Simulation summary

We ran DFT (PBEsol) on Ag7AuGe2Sb (Cm, no. 8) and found that its heat of formation is 0.05 eV atom⁻¹.
We ran DFT (r2SCAN) on a niobium atom occupying a hafnium lattice site (site 1 of 2) in Pb3Hf2TiO9 (P3m1, no. 156) (1 of 4 replaced) and found that its cell spin magnetic moment is 1 Bohr magnetons and its largest atomic spin magnetic moment is 0.420 Bohr magnetons.
When MgGa2S2Te2 (P1) is calculated with DFT (PBEsol), the heat of formation is -0.65 eV atom⁻¹.
When an iridium atom occupying an osmium lattice site in Li4OsH6 (R-3c, no. 167) (1 of 4 replaced) is calculated with WC (remark: doubtful), the cell spin magnetic moment is 0.324 Bohr magnetons and the largest atomic spin magnetic moment is 0.054 Bohr magnetons.
When BeZnGe2As4(1 0 0) surface (I-4, no. 82) (13.8 Å thick) is calculated with DFT (PBEsol), the IP is 5.09 eV.
We ran DFT (r2SCAN) on Pd3InSn (C2/m, no. 12) and found that its heat of formation is -0.48 eV atom⁻¹.
We ran SevenNet-0 (machine-learned potential) on Sc3Hf2Ti3N8 (C2/m, no. 12) and found that its heat of formation is -1.87 eV atom⁻¹.
When the (100) surface of Sr2Pd2Bi3 (C2/m) (10.6 Å film) is calculated with v2-sregTM, the electronic DOS in a window of about ±0.2 eV centered on the Fermi energy is 0.277 states/eV per atom.
We ran DFT (PBEsol) on BaCdTiSe4 (P21/m, no. 11) (remark: doubtful) and found that its effective mass of electrons is 1.55 mₑ.
We ran DFT (r2SCAN) on a rhenium atom occupying a ruthenium lattice site in Ba3Ru2ZnO9 (P-3m1, no. 164) (1 of 4 replaced) and found that its unit cell dimension a is 5.694 Å, its c-axis length is 6.987 Å and its per-atom volume change ΔV/V0 is 0.930 %.
We ran DFT (r2SCAN) on a titanium atom occupying a copper lattice site in orthorhombic Cu2GeSe3 (1 of 10 replaced) and found that its unit cell dimension a is 4.093 Å, its lattice parameter b is 11.75 Å, its c-axis length is 5.503 Å, its ⟨d⟩ from the doped site to its 4 NNs is 2.507 Å and its per-atom volume change ΔV/V0 is 2.286 %.
When NaAsS2(0 0 1) surface (C2/c, no. 15) (8.2 Å thick) is calculated with rSCAN, the EA is 3.85 eV.
We ran DFT (PBEsol) on CsCuBr3 (I4/mmm, no. 139) and found that its elastic stiffness constant C11 is 38.00 GPa, its elastic stiffness constant C12 is 13.22 GPa, its elastic stiffness constant C13 is 6.94 GPa, its elastic stiffness constant C33 is 27.50 GPa and its elastic stiffness constant C44 is 9.84 GPa.
We ran AM05 on BaAg2Ge2 (I4/mmm, no. 139) and found that its electronic DOS in a window of about ±0.4 eV centered on the Fermi energy is 0.371 states/eV per atom.
When a nitrogen atom occupying a selenium lattice site (site 2 of 3) in TiMo3S5Se3 (Cm, no. 8) (1 of 6 replaced) is calculated with hybrid DFT (HSE06), the electronic DOS in a window of about ±0.4 eV centered on the Fermi energy is 0.194 states/eV per atom.
We ran hybrid DFT (HSE06) on the (110) surface of MoCr4 (I4/m) (9.1 Å film) and found that its electronic DOS in a window of about ±0.2 eV centered on the Fermi energy is 0.525 states/eV per atom.
We ran DFT (r2SCAN) on PdAu2Sn6(1 0 0) surface (C2/m, no. 12) (10.1 Å thick) and found that its WF is 4.47 eV.
We ran DFT (r2SCAN) on a neutral rhodium-on-lanthanum antisite defect in CaLaRh2 (P4/mmm, no. 123) (periodic cell with 32 atoms) and found that its average outward relaxation of the first-neighbor shell around the defect is -0.164 Å and its largest displacement of a host atom is 0.211 Å.
When a cadmium atom occupying a silver lattice site (5-fold site) in BaAg3Sn (I4mm, no. 107) (1 of 15 replaced) is calculated with hybrid DFT (HSE06) (remark: doubtful: the average over energy may be far from the value at the Fermi level itself, and can even change the other way), the electronic DOS in a window of about ±0.4 eV centered on the Fermi energy is 0.318 states/eV per atom.
We ran r²SCAN+rVV10 on the (100) surface of YbNi2P2 (I4/mmm) (5.8 Å film) and found that its WF is 4.07 eV.
When Ti3CoZn2 (P4/mmm) is calculated with MACE-MPA-0 (machine-learned potential), the polycrystalline shear modulus in the Voigt-Reuss-Hill approximation is 33.12 GPa, the Hill-averaged Young's modulus is 91.22 GPa, the elastic stiffness constant C11 is 155.3 GPa, the elastic stiffness constant C12 is 111.3 GPa, the elastic stiffness constant C13 is 108.7 GPa and the elastic stiffness constant C33 is 147.3 GPa.
When a neutral Sn-on-Ge antisite (site 3 of 12) in SnGe12Si3 (P3m1) (64-atom cell, from the pure elements) is calculated with PET-OMat-S (machine-learned potential), the E_form is 0.23 eV.
When Pd substituting for Pt (site 2 of 2) in NbPt3 (Pmmn) (1 in 24) is calculated with DFT (r2SCAN), the unit cell dimension a is 4.590 Å, the lattice parameter b is 5.565 Å, the c-axis length is 4.895 Å, the ⟨d⟩ from the doped site to its 12 NNs is 2.808 Å and the per-atom volume change ΔV/V0 is -0.060 %.
We ran DFT (r2SCAN) on a neutral silver vacancy in KAgCl3 (C2/c, no. 15) (periodic cell with 30 atoms) and found that its average outward relaxation of the first-neighbor shell around the defect is 0.035 Å and its largest displacement of a host atom is 0.550 Å.